* surface step CH3C(C)CHC(CH3)CHO* + O* → CH3C(C)CC(CH3)CHO* + OH* on the (10-11) face of ruthenium: optB88-vdW//rev-vdW-DF2 (remark: not checked against measurements) energy of reaction with all species adsorbed separately 0.44 eV
* Si0.5Ge0.5(100)-(2×1):H (one H per dimer atom), etch step (*Ge)2(*SiH)GeH + O(g) → (*Ge)2(*SiH)Ge• + OH(g) (O• taking H), 1.22 nm² cell: RPBE//r2SCAN+rVV10 (remark: not checked against measurements; a structure isn't fully relaxed; one random arrangement of the alloy; other bonds change too) ΔE (separated reactants → adsorbed products) -3.67 eV, desorption energy of the gas-phase product 2.06 eV
* Si28B6P4O75 glass (a borophosphosilicate with Si, B and P in the atomic proportions 14:3:2), reaction P=O + H2O → P(OH)-OH of one molecule with one P=O bond, lowest found in a search over such bonds: r2SCAN+rVV10 (remark: this method missed its lab check on reaction energies; the glass is a bond-switching model) ΔE_rxn (vs. free molecule + empty glass, negative = favourable) -0.84 eV
* the reaction NH3* → NH2* + H* on Ir(111): RPBE//rev-vdW-DF2 (remark: not checked against measurements) energy of reaction with all species adsorbed separately 0.44 eV
* clean W(110) surface, reaction [C6H13S]* + Mo(CO)6 → [C6H13S]Mo(CO)5* + CO at a full inhibitor layer of hexanethiol (bound by HexSH → C6H13S* + ½ H2; 6.1 per nm²), less one molecule per cell,, 1.48 nm² cell: r2SCAN+rVV10 (remark: not checked against measurements; other bonds change too; the reference layer relaxed to a lower form) energy of the adsorbed products relative to the separated reactants -2.16 eV, net reaction energy with reactants and products at infinite separation -0.53 eV
* amorphous Si3N4 with NH2 and NH surface densities of 4.3 and 4.3 nm⁻², etch step (*N)3SiF + HF(g) → (*N)2SiF2 + *NH (HF breaking the Si-N back bond), at the Si that starts bonded to F at 1.60, N at 1.73, N at 1.76 and N at 1.78 Å, whose 1.78 Å bond breaks, 1.16 nm² cell: r2SCAN+rVV10 (remark: not checked against measurements; its edge-sharing tetrahedra may be unusually reactive; one patch of a glass that a learned potential made; one site of one small amorphous model; the surface is metastable, as it has a lower form) reaction energy ΔEr (product relative to isolated reactants) -2.08 eV
* a-HfO2 (6.7 OH/nm²), reaction O-[C6H11]* + Hf(NMe2)4 → O-Hf(NMe2)3* + [C6H11]NMe2 (Hf(NMe2)4 = tetrakis(dimethylamido)hafnium) at a full inhibitor layer of 3-hexyne (bound by hexyne + H* → C6H11*; 2.5 per nm²), less one molecule per cell,, 1.19 nm² cell: r2SCAN+rVV10 (remark: not checked against measurements; one patch of a glass that a learned potential made; the separated products may be too high) net reaction energy with reactants and products at infinite separation -1.07 eV
* elementary step CH3N* + * → CH3* + N* on CoSi2(111) with Si termination: rev-vdW-DF2 (remark: not checked against measurements; the surface itself rearranges) energy of reaction with all species adsorbed separately 0.26 eV
* bond-breaking step that turns adsorbed CH2CCHCCH2 into adsorbed CH2CCHCCH plus hydrogen adatom on Ni/Si-terminated NiSi(111): rev-vdW-DF2 (remark: not checked against measurements) energy of reaction with all species adsorbed separately -0.17 eV
* reaction HCHO* → CH2* + O* on Si-terminated ZrSi2(021) (axes c < a < b): optB88-vdW//rev-vdW-DF2 (remark: not checked against measurements) energy of reaction with all species adsorbed separately -1.50 eV
* RhCl(CO)* dissociation into RhCl* and CO* on Rh(111): optB88-vdW//rev-vdW-DF2 (remark: this method puts whole depositions too far uphill) energy of reaction with all species adsorbed separately 0.50 eV
* fluorine transfer from adsorbed MoF2 to the Si-terminated (10-11) surface of hexagonal MoSi2 to form adsorbed MoF: rev-vdW-DF2 (remark: this method puts whole depositions too far uphill) energy of reaction with all species adsorbed separately -0.53 eV